Relaxed structures from a DFT study of an ordered monolayer of the thiol C6HF5S (R-SH → RS* + ½ H2, R = pentafluorophenyl) on bare RuAl(110)

They can include metastable forms, forms that only their symmetry keeps from distorting, and reference structures, such as a clean host or a free molecule. Many lattices were held, and may come from another functional. Learned potentials proposed many of the starting structures, and made any amorphous part.

A slab (16 Al, 12 C, 10 F, 16 Ru and 2 S atoms), relaxed in rev-vdW-DF2 with the first 16 atoms held:
56
Lattice="5.9535 0 0 0 8.4196 0 0 0 30" pbc="T T F"
Al 1.488 0 1
Al 4.465 0 1
Ru 0 2.105 1
Ru 2.977 2.105 1
Al 1.488 4.21 1
Al 4.465 4.21 1
Ru 0 6.315 1
Ru 2.977 6.315 1
Ru 0 0 3.105
Ru 2.977 0 3.105
Al 1.488 2.105 3.105
Al 4.465 2.105 3.105
Ru 0 4.21 3.105
Ru 2.977 4.21 3.105
Al 1.488 6.315 3.105
Al 4.465 6.315 3.105
Al 1.49 0.008 5.24
Al 4.465 0.011 5.179
Ru 2.991 2.116 5.213
Ru 5.941 2.113 5.213
Al 1.489 4.218 5.24
Al 4.466 4.221 5.182
Ru 2.991 6.325 5.213
Ru 5.941 6.322 5.212
Al 1.489 2.097 7.2
Al 1.488 6.308 7.2
Al 4.461 2.085 7.377
Ru 2.981 4.188 7.428
Ru 5.942 4.174 7.419
Al 4.462 6.29 7.374
Ru 2.985 8.398 7.428
Ru 5.937 8.383 7.417
S 1.475 0.131 9.18
S 1.476 4.33 9.185
F 5.474 2.255 10.501
F 5.473 6.473 10.493
C 1.666 3.3 10.644
C 1.667 7.515 10.635
F 3.764 0.167 11
F 3.762 4.373 11.007
C 0.675 2.465 11.171
C 0.676 6.679 11.161
C 2.811 3.511 11.428
C 2.812 7.724 11.419
C 0.838 1.828 12.399
C 0.838 6.04 12.387
C 2.98 2.903 12.666
C 2.981 7.113 12.656
F 5.853 5.19 12.849
F 5.853 0.977 12.86
C 1.992 6.257 13.138
C 1.99 2.049 13.151
F 4.077 3.145 13.409
F 4.079 7.352 13.398
F 2.147 1.433 14.336
F 2.152 5.635 14.319

A slab (16 Al, 12 C, 10 F, 16 Ru and 2 S atoms), relaxed in rev-vdW-DF2 with the first 16 atoms held:
56
Lattice="-5.9535 4.2098 0 -5.9535 -4.2098 0 0 0 30" pbc="T T F"
Ru -5.954 -2.105 1
Ru -2.977 -2.105 1
Al -10.419 0 1
Al -7.442 0 1
Al -4.465 0 1
Al -1.488 0 1
Ru -5.954 2.105 1
Ru -2.977 2.105 1
Al -7.442 -2.105 3.105
Al -4.465 -2.105 3.105
Ru -8.93 0 3.105
Ru -5.954 0 3.105
Ru -2.977 0 3.105
Ru 0 0 3.105
Al -7.442 2.105 3.105
Al -4.465 2.105 3.105
Ru -5.94 -2.116 5.21
Ru -2.989 -2.113 5.21
Al -10.419 -0.011 5.177
Al -7.44 -0.008 5.242
Al -4.465 -0.011 5.176
Al -1.487 -0.008 5.242
Ru -5.94 2.094 5.21
Ru -2.989 2.097 5.21
Al -7.442 -2.1 7.192
Al -7.443 2.11 7.191
Ru -5.945 -4.19 7.433
Al -4.468 -2.086 7.365
Ru -8.948 0.033 7.422
Ru -5.941 0.02 7.435
Ru -2.998 0.035 7.423
Al -4.469 2.128 7.364
S -7.458 -0.132 9.178
S -1.504 -0.133 9.18
F -3.461 -2.26 10.495
F -3.459 1.946 10.495
C -7.267 0.904 10.632
C -1.31 0.904 10.634
F -11.119 -0.165 10.996
F -5.171 -0.169 10.994
C -8.255 -2.47 11.161
C -8.256 1.742 11.16
C -6.117 -3.512 11.414
C -6.121 0.696 11.413
C -8.09 -1.831 12.387
C -8.089 2.384 12.384
C -5.947 1.308 12.649
C -5.945 -2.901 12.651
F -3.07 -0.972 12.846
F -9.028 -0.981 12.85
C -6.935 -2.047 13.137
C -6.933 2.166 13.133
F -4.846 -3.14 13.391
F -4.848 1.065 13.389
F -6.776 -1.427 14.319
F -6.769 2.789 14.313

A slab (16 Al, 12 C, 10 F, 16 Ru and 2 S atoms), relaxed in rev-vdW-DF2 with the first 16 atoms held:
56
Lattice="-8.9303 4.2098 0 -2.9768 -4.2098 0 0 0 30" pbc="T T F"
Ru -5.954 -2.105 1
Ru -2.977 -2.105 1
Al -10.419 0 1
Al -7.442 0 1
Al -4.465 0 1
Al -1.488 0 1
Ru -8.93 2.105 1
Ru -5.954 2.105 1
Al -4.465 -2.105 3.105
Al -1.488 -2.105 3.105
Ru -8.93 0 3.105
Ru -5.954 0 3.105
Ru -2.977 0 3.105
Ru 0 0 3.105
Al -7.442 2.105 3.105
Al -4.465 2.105 3.105
Ru -5.943 -2.1 5.214
Ru -2.977 -2.101 5.232
Al -10.435 0 5.231
Al -7.439 -0.001 5.167
Al -4.453 0.007 5.243
Al -1.487 0 5.175
Ru -8.935 2.101 5.222
Ru -5.958 2.107 5.217
Al -4.464 -2.156 7.345
Al -1.487 -2.053 7.342
Al -7.426 -2.026 7.286
Ru -8.963 0.002 7.338
Al -7.463 1.993 7.323
Ru -2.978 -4.179 7.388
Ru -5.922 -0.022 7.365
Ru -2.984 -0.02 7.408
S -10.394 -0.48 9.075
S -4.496 0.351 9.128
F -10.293 2.214 10.613
F -6.76 -1.051 10.706
C -10.245 -0.157 10.831
C -4.507 -0.245 10.82
F -2.294 0.606 11.12
F -7.194 1.695 11.183
C -5.674 -0.712 11.438
C -10.194 1.114 11.399
C -3.432 0.1 11.654
C -7.135 2.954 11.685
C -5.775 -0.806 12.821
C -10.006 1.286 12.766
C -3.522 0.022 13.039
C -6.95 3.104 13.053
F -9.926 2.526 13.297
F -6.927 -1.229 13.392
C -4.701 -0.439 13.629
C -9.869 0.175 13.599
F -2.509 0.448 13.821
F -6.838 2.022 13.853
F -9.674 0.341 14.915
F -4.808 -0.502 14.965

A slab (16 Al, 12 C, 10 F, 16 Ru and 2 S atoms), relaxed in rev-vdW-DF2 with the first 16 atoms held:
56
Lattice="5.9535 0 0 0 8.4196 0 0 0 30" pbc="T T F"
Al 1.488 0 1
Al 4.465 0 1
Ru 0 2.105 1
Ru 2.977 2.105 1
Al 1.488 4.21 1
Al 4.465 4.21 1
Ru 0 6.315 1
Ru 2.977 6.315 1
Ru 0 0 3.105
Ru 2.977 0 3.105
Al 1.488 2.105 3.105
Al 4.465 2.105 3.105
Ru 0 4.21 3.105
Ru 2.977 4.21 3.105
Al 1.488 6.315 3.105
Al 4.465 6.315 3.105
Al 1.48 0.019 5.197
Al 4.459 0.017 5.194
Ru 2.986 2.127 5.216
Ru 5.951 2.127 5.219
Al 1.495 4.205 5.248
Al 4.48 4.218 5.201
Ru 0.028 6.305 5.216
Ru 2.947 6.31 5.241
Al 1.472 1.99 7.204
Al 4.48 6.369 7.172
Ru 2.944 0.001 7.28
Al 4.458 2.048 7.253
Al 1.425 6.301 7.446
Ru 5.911 8.377 7.367
Ru 3.056 4.197 7.462
Ru 5.95 4.204 7.568
F 2.368 6.89 8.857
S 1.602 3.403 9.078
S 4.489 5.068 9.169
C 5.793 7.634 9.353
C 4.854 6.718 9.893
F 1.637 0.689 10.033
C 0.535 8.356 10.336
F 4.037 2.24 10.363
C 2.019 3.458 10.819
C 3.211 2.854 11.247
C 4.402 6.825 11.21
F 0.006 4.542 11.501
F 3.407 6.026 11.677
C 0.202 8.368 11.686
C 1.199 3.99 11.815
C 5.044 7.651 12.125
F 0.942 0.656 12.569
C 3.583 2.841 12.585
F 4.749 2.276 12.958
C 1.549 3.98 13.16
F 4.668 7.678 13.418
C 2.756 3.41 13.552
F 0.724 4.525 14.074
F 3.118 3.395 14.843

A slab (20 Al, 12 C, 10 F, 20 Ru and 2 S atoms), relaxed in rev-vdW-DF2 with the first 20 atoms held:
64
Lattice="2.9768 8.4196 0 -5.9535 4.2098 0 0 0 30" pbc="T T F"
Ru -2.977 2.105 1
Ru 0 2.105 1
Al -4.465 4.21 1
Al -1.488 4.21 1
Al 1.488 4.21 1
Ru -2.977 6.315 1
Ru 0 6.315 1
Al -1.488 8.42 1
Al 1.488 8.42 1
Ru -2.977 10.524 1
Ru 0 0 3.105
Al -1.488 2.105 3.105
Ru -2.977 4.21 3.105
Ru 0 4.21 3.105
Al -4.465 6.315 3.105
Al -1.488 6.315 3.105
Al 1.488 6.315 3.105
Ru -2.977 8.42 3.105
Ru 0 8.42 3.105
Al -1.488 10.524 3.105
Ru -2.974 2.118 5.21
Ru -0.012 2.119 5.21
Al -1.493 4.216 5.18
Ru -2.965 6.318 5.211
Ru -0.002 6.309 5.206
Al -1.49 8.419 5.195
Al 1.489 8.43 5.187
Ru -2.973 10.529 5.194
Al -4.461 4.215 5.254
Al -4.461 8.427 5.261
Al -4.46 6.305 7.216
Al 1.5 6.362 7.251
Ru -0.001 8.41 7.282
Al -1.495 10.468 7.265
Al -1.482 2.073 7.361
Ru -5.931 4.204 7.416
Ru -2.935 4.174 7.436
Ru -0.018 4.202 7.434
Al -1.492 6.318 7.358
Ru -2.992 8.393 7.447
S -4.451 4.116 9.221
S 1.475 4.417 9.23
F 0.404 10.209 10.278
C -1.779 11.19 10.383
F -2.433 6.654 10.542
C -4.698 7.431 10.549
F 1.96 7.833 10.634
F -0.976 4.017 10.792
C -0.834 10.256 10.826
C -3.036 11.168 11.011
C -3.678 6.627 11.073
C 0.012 3.196 11.201
C -1.123 9.343 11.839
C -3.345 10.264 12.021
C -3.903 5.787 12.163
F -0.204 8.451 12.248
C -0.23 2.363 12.287
C -2.378 9.354 12.444
F -2.917 5.003 12.642
F 1.382 6.036 12.579
C -5.162 5.748 12.759
F -1.428 2.363 12.902
F -2.66 8.476 13.426
F -5.389 4.923 13.798

A slab (20 Al, 12 C, 10 F, 20 Ru and 2 S atoms), relaxed in rev-vdW-DF2 with the first 20 atoms held:
64
Lattice="-8.9303 8.4196 0 -2.9768 -4.2098 0 0 0 30" pbc="T T F"
Ru -2.977 -2.105 1
Al -4.465 0 1
Al -1.488 0 1
Ru -8.93 2.105 1
Ru -5.954 2.105 1
Ru -2.977 2.105 1
Al -10.419 4.21 1
Al -7.442 4.21 1
Al -4.465 4.21 1
Ru -8.93 6.315 1
Al -4.465 -2.105 3.105
Al -1.488 -2.105 3.105
Ru -5.954 0 3.105
Ru -2.977 0 3.105
Ru 0 0 3.105
Al -7.442 2.105 3.105
Al -4.465 2.105 3.105
Ru -8.93 4.21 3.105
Ru -5.954 4.21 3.105
Al -7.442 6.315 3.105
Ru -2.971 -2.1 5.212
Al -4.461 0.001 5.217
Ru -8.935 2.096 5.194
Ru -5.957 2.107 5.211
Ru -2.978 2.108 5.236
Al -10.407 4.22 5.171
Al -7.454 4.217 5.162
Ru -8.924 6.342 5.2
Al -1.497 0.014 5.265
Al -4.462 4.205 5.263
Al -4.45 -2.053 7.321
Al -4.494 2 7.316
Al -7.462 2.121 7.265
Ru -8.913 4.221 7.255
Al -10.404 6.27 7.291
Al -7.429 6.325 7.321
Ru -11.889 4.206 7.388
Ru -5.998 4.185 7.391
Ru -6.023 -0.045 7.465
Ru -2.926 -0.027 7.472
S -4.633 4.27 9.245
S -1.313 -0.058 9.289
F -10.415 3.083 10.111
C -4.799 2.907 10.396
C -9.812 7.012 10.408
F -5.425 -1.444 10.483
F -7.19 3.027 10.501
C -8.485 6.657 10.701
C -3.643 2.329 10.926
C -6.024 2.498 10.939
F -3.149 -1.682 11.023
C -1.864 -2.038 11.179
C -8.164 5.69 11.647
C -3.673 1.355 11.917
C -6.079 1.534 11.943
F -6.875 5.403 11.908
C -10.5 5.405 12.126
F -2.533 0.825 12.402
C -4.906 0.951 12.423
C -9.175 5.043 12.354
F -7.262 1.145 12.46
F -2.561 -3.617 12.818
F -8.874 4.094 13.257
F -4.972 -0.002 13.371

A slab (20 Al, 12 C, 10 F, 20 Ru and 2 S atoms), relaxed in rev-vdW-DF2 with the first 20 atoms held:
64
Lattice="-8.9303 8.4196 0 -2.9768 -4.2098 0 0 0 30" pbc="T T F"
Ru -2.977 -2.105 1
Al -4.465 0 1
Al -1.488 0 1
Ru -8.93 2.105 1
Ru -5.954 2.105 1
Ru -2.977 2.105 1
Al -10.419 4.21 1
Al -7.442 4.21 1
Al -4.465 4.21 1
Ru -8.93 6.315 1
Al -4.465 -2.105 3.105
Al -1.488 -2.105 3.105
Ru -5.954 0 3.105
Ru -2.977 0 3.105
Ru 0 0 3.105
Al -7.442 2.105 3.105
Al -4.465 2.105 3.105
Ru -8.93 4.21 3.105
Ru -5.954 4.21 3.105
Al -7.442 6.315 3.105
Ru -2.984 -2.128 5.206
Al -4.452 -0.007 5.166
Al -1.498 -0.009 5.175
Ru -8.926 2.107 5.229
Ru -5.951 2.097 5.209
Ru -2.969 2.114 5.198
Al -7.429 4.209 5.21
Ru -8.938 6.304 5.209
Al -10.424 4.195 5.259
Al -4.476 4.212 5.266
Al -1.501 -2.058 7.292
Ru -2.987 -0.001 7.261
Al -4.458 2.085 7.258
Al -7.412 2.201 7.314
Al -7.465 6.257 7.305
Al -4.474 -2.106 7.352
Ru -5.932 0.013 7.383
Ru -0.024 0.018 7.411
Ru -8.977 4.219 7.432
Ru -5.9 4.264 7.483
S -10.517 4.165 9.235
S -7.275 -0.072 9.276
F -4.45 0.394 10.264
C -10.576 5.511 10.417
F -4.039 -2.813 10.506
C -6.714 1.171 10.456
F -8.217 5.404 10.543
C -5.365 1.205 10.846
F -8.896 2.016 10.85
C -2.832 -2.395 10.96
C -9.372 5.937 10.988
C -7.579 2.041 11.128
C -4.901 2.084 11.818
C -2.812 -1.476 12.007
C -9.328 6.872 12.015
F -3.591 2.12 12.132
C -7.14 2.919 12.115
C -1.592 -1.035 12.521
C -5.789 2.951 12.453
F -8.151 7.279 12.535
F -3.959 -1.025 12.553
F -8.013 3.717 12.761
F -5.342 3.812 13.387
F -1.567 -0.128 13.514

A slab (20 Al, 12 C, 10 F, 20 Ru and 2 S atoms), relaxed in rev-vdW-DF2 with the first 20 atoms held:
64
Lattice="2.9768 8.4196 0 -5.9535 4.2098 0 0 0 30" pbc="T T F"
Ru -2.977 2.105 1
Ru 0 2.105 1
Al -4.465 4.21 1
Al -1.488 4.21 1
Al 1.488 4.21 1
Ru -2.977 6.315 1
Ru 0 6.315 1
Al -1.488 8.42 1
Al 1.488 8.42 1
Ru -2.977 10.524 1
Ru 0 0 3.105
Al -1.488 2.105 3.105
Ru -2.977 4.21 3.105
Ru 0 4.21 3.105
Al -4.465 6.315 3.105
Al -1.488 6.315 3.105
Al 1.488 6.315 3.105
Ru -2.977 8.42 3.105
Ru 0 8.42 3.105
Al -1.488 10.524 3.105
Ru -2.989 2.123 5.225
Ru 0.008 2.111 5.212
Al -4.497 4.202 5.186
Al -1.453 4.21 5.207
Al 1.47 4.187 5.219
Ru -2.967 6.305 5.232
Ru -0.003 6.31 5.236
Al -1.454 8.431 5.204
Al 1.47 8.428 5.243
Ru -2.981 10.499 5.209
Al -1.469 2.094 7.229
Al 1.466 6.365 7.24
Ru -2.909 4.213 7.267
Al -4.493 6.254 7.308
Al -1.464 6.411 7.337
Ru -3.027 8.408 7.297
Ru 2.958 8.41 7.372
Al -1.502 10.539 7.379
Ru -0.012 8.488 7.583
Ru 0.039 4.19 7.657
S -1.748 4.671 9.15
C -3.206 11.462 9.215
S -4.131 8.742 9.279
C 2.419 8.659 9.377
C 0.981 9.027 9.376
C 1.745 6.28 9.667
C 0.003 8.032 9.808
F -1.936 11.112 9.799
F -2.218 1.85 9.971
C 0.574 6.781 10.197
F 0.188 0.881 10.339
F -1.049 8.459 10.581
F -3.635 6.321 10.656
C -2.137 4.502 10.888
F -0.144 6.021 11.037
F -0.311 3.07 11.386
C -3.124 5.335 11.419
C -1.438 3.683 11.779
C -3.527 5.241 12.746
C -1.835 3.555 13.106
F -4.48 6.051 13.24
C -2.898 4.321 13.585
F -1.177 2.729 13.942
F -3.279 4.212 14.869

A slab (12 Al, 6 C, 5 F, 12 Ru and 1 S atoms), relaxed in rev-vdW-DF2 with the first 12 atoms held:
36
Lattice="-5.9535 4.2098 0 -2.9768 -4.2098 0 0 0 30" pbc="T T F"
Ru -2.977 -2.105 1
Al -7.442 0 1
Al -4.465 0 1
Al -1.488 0 1
Ru -5.954 2.105 1
Ru -2.977 2.105 1
Al -4.465 -2.105 3.105
Al -1.488 -2.105 3.105
Ru -5.954 0 3.105
Ru -2.977 0 3.105
Ru 0 0 3.105
Al -4.465 2.105 3.105
Ru -5.95 -2.103 5.211
Ru -2.979 -2.118 5.213
Al -4.465 -0.009 5.186
Al -1.487 -0.001 5.185
Ru -5.955 2.099 5.202
Al -7.443 -0.006 5.265
Al -1.475 -2.048 7.292
Ru -2.976 0 7.277
Al -4.471 2.068 7.283
Ru -2.972 -4.183 7.435
Al -4.47 -2.095 7.368
Ru -5.961 0.015 7.435
S -7.448 -0.007 9.248
F -3.851 -2.603 10.409
C -7.416 1.394 10.368
F -5.042 1.222 10.555
C -2.629 -2.2 10.844
C -6.2 1.803 10.937
C -2.591 -1.189 11.8
C -6.142 2.806 11.898
F -3.728 -0.626 12.247
C -1.363 -0.784 12.323
F -4.958 3.189 12.421
F -1.309 0.201 13.238

A slab (12 Al, 6 C, 5 F, 12 Ru and 1 S atoms), relaxed in rev-vdW-DF2 with the first 12 atoms held:
36
Lattice="-5.9535 4.2098 0 -2.9768 -4.2098 0 0 0 30" pbc="T T F"
Ru -2.977 -2.105 1
Al -7.442 0 1
Al -4.465 0 1
Al -1.488 0 1
Ru -5.954 2.105 1
Ru -2.977 2.105 1
Al -4.465 -2.105 3.105
Al -1.488 -2.105 3.105
Ru -5.954 0 3.105
Ru -2.977 0 3.105
Ru 0 0 3.105
Al -4.465 2.105 3.105
Ru -2.976 -2.1 5.202
Al -7.444 0.001 5.187
Al -4.465 0.008 5.185
Ru -5.951 2.117 5.213
Ru -2.98 2.103 5.21
Al -1.488 0.006 5.264
Al -4.46 -2.068 7.281
Ru -5.95 0.006 7.276
Al -7.457 2.047 7.292
Ru -2.972 -0.013 7.431
Al -4.457 2.102 7.367
Ru -5.964 4.182 7.433
S -1.49 -0.001 9.247
C -1.536 -1.405 10.364
F -5.103 2.571 10.415
F -3.909 -1.215 10.537
C -6.33 2.179 10.846
C -2.757 -1.803 10.927
C -6.381 1.175 11.808
C -2.829 -2.799 11.895
F -5.251 0.604 12.263
C -7.615 0.784 12.329
F -4.019 -3.168 12.415
F -7.68 -0.189 13.257

A slab (12 Al, 6 C, 5 F, 12 Ru and 1 S atoms), relaxed in rev-vdW-DF2 with the first 12 atoms held:
36
Lattice="-5.9535 4.2098 0 -2.9768 -4.2098 0 0 0 30" pbc="T T F"
Ru -2.977 -2.105 1
Al -7.442 0 1
Al -4.465 0 1
Al -1.488 0 1
Ru -5.954 2.105 1
Ru -2.977 2.105 1
Al -4.465 -2.105 3.105
Al -1.488 -2.105 3.105
Ru -5.954 0 3.105
Ru -2.977 0 3.105
Ru 0 0 3.105
Al -4.465 2.105 3.105
Ru -2.946 -2.074 5.203
Al -7.448 -0.011 5.22
Al -4.493 -0.003 5.215
Al -1.448 0.013 5.184
Ru -2.996 2.089 5.187
Ru -5.975 2.095 5.286
Al -4.487 -2.178 7.175
Ru -2.986 0.009 7.295
Al -4.501 2.124 7.322
Ru -2.941 -4.079 7.378
Ru -5.913 -0.139 7.399
Al -1.489 -2.054 7.46
F -6.053 1.934 8.725
S -4.233 -0.61 9.094
C -2.942 -3.174 9.356
C -3.778 -2.162 9.921
F -7.372 -0.742 10
C -8.337 0.176 10.317
C -4.159 -2.172 11.267
C -8.702 0.154 11.663
F -4.969 -1.212 11.774
C -3.672 -3.134 12.146
F -5.184 3.462 12.504
F -4.024 -3.131 13.443
